First-principles data

| crystal | symmetry | case | functional | remark | calculated band gap [eV] | lab value |
|---|---|---|---|---|---|---|
| Au | C2/m | (110) surface, 9.9 Å film | GGA-PBEsol | - | 0.00 | bulk Au (Fm-3m): band gap 0 eV (a metal, no gap) |
| MnFe₃ | P6₃/mmc, No. 194 | (0001) slab, 7.8 Å slab | r²SCAN | - | 0.00 | - |
| FeCo₂Ni₂ | R3m, No. 160 | (112̄0) slab, 7.4 Å slab | r²SCAN | - | 0.00 | - |
| RuCu₂Al₆ | P3̄m1, No. 164 | - | vdW-DF3-opt2 | - | 0.00 | - |
| PdAu3 | P63/mmc | (10-10) surface, 9.8 Å film | r²SCAN | - | 0.00 | - |
| NbPtS₂TeSe | P1, No. 1 | - | rev-vdW-DF2 | doubtful: it relaxed to a cell whose proportions differ from the given one's by over 8% | 0.00 | - |
| ScPtAgZn | F4̄3m, No. 216 | - | HSE | - | 0.00 | - |
| magnesium sulfide | P4₂/mnm, No. 136 | (001) slab, 10.2 Å slab | LDA | - | 3.13 | - |
| Rh₅AgIn₄ | P4/mmm, No. 123 | (101) slab, 6.2 Å slab | HSE | - | 0.00 | - |
| SrCaRuH₆ | F4̄3m, No. 216 | - | GLLB-SC | - | 4.60 | - |
| Ta₄VMo | - | (110)-oriented film, with a thickness of about 9 Å | r²SCAN | - | 0.00 | - |
| MoPt₆Ni₅ | Immm, No. 71 | (001) slab, 17.1 Å slab | r²SCAN | - | 0.00 | - |
| RhSbO₄ | I4₁md, No. 109 | (100) slab, 9.8 Å slab | HISS+SOC | doubtful | 1.64 | - |
| CdSn4Se5 | - | (001) film, about 15 Å thick ({100} on the underlying cubic axes) | vdW-DF3-opt1 | - | 0.00 | - |
| Zr₆IrBiSb | P6̄, No. 174 | - | HSE | - | 0.00 | - |
| MgAl₂GeO₆ | C2/c, No. 15 | (100) slab, 7.9 Å slab | HISS | - | 5.86 | - |